First-principles data

- Zr2WHfC4 (Pmmm): PET-OMat-S (machine-learned potential) bulk modulus B_0 250 GPa
- Au3NbSeS2Te (Cm): PET-OMat-S+D3(BJ) (machine-learned potential) arithmetic mean of the Voigt and Reuss shear moduli 18.75 GPa, VRH Young's modulus 47.80 GPa, largest normal-mode wavenumber at the simulation cell's Brillouin-zone center 360.5 cm^-1, ΔH_mix relative to Au3NbSe3Te (R3m) and Au3NbS3Te (R3m) -0.959 meV atom⁻¹, ν_VRH 0.275, polycrystalline P-wave velocity 2.838 km s⁻¹
- ZnAu2Ag3 (P4/mmm): DFT (PBEsol) lowest zone-centre optic mode frequency (negative when imaginary) 63.54 cm^-1
- Sb4Se3 (Pnma): HSE06+D3(BJ) theoretical energy band gap 1.24 eV
- AuAgSr2O4 (C2/m): r2SCAN meta-GGA average volume per atom 15.6 A^3/atom
- CaBaPI (R3m): AM05 theoretical energy band gap 1.64 eV
- SnLi2Na2O4 (C2/m): r2SCAN meta-GGA (remark: without LO-TO splitting) highest phonon wavenumber at q = 0 (without LO–TO splitting) 606 cm^-1
- Hf4C2AsSe (P-6m2): DFT (PBEsol) intrinsic resistivity at 300 K 23.0 μΩ cm
- Sc2InN (P63/mmc): AM05 (remark: doubtful: it includes the strain energy of another functional's geometry) enthalpy of formation -1.23 eV per atom
- Be4CdS2Se3 (Imm2): r2SCAN+SOC theoretical lowest direct band-gap energy E_dir 2.649 eV
- GeHf2SiSb2 (P-4m2), on the lattice of GeNb2SiSb2: HSE06 hybrid DFT density of states within about 0.2 eV of the Fermi energy 0.257 states/eV per atom
- Sr2Ge3Al5 (P-4m2): optB88-vdW (remark: doubtful) density of states within about 0.2 eV of the Fermi energy 0.380 states/eV per atom
- Sn2NbTe2 (I4/mmm): vdW-DF2 average volume per atom 29.8 A^3/atom
- SnCuMg2 (P4/mmm): DFT (PBEsol) bulk modulus B_0 58 GPa
- CuMgP (P-62m): r2SCAN meta-GGA density of states within about 0.2 eV of the Fermi energy 0.013 states/eV per atom
- PdTa (P4/mmm): optB88-vdW basal-plane resistivity scaling figure of merit (ρ_0λ) 7.006 10⁻¹⁶ Ω m², c-axis resistivity–mean free path product 7.885 10⁻¹⁶ Ω m²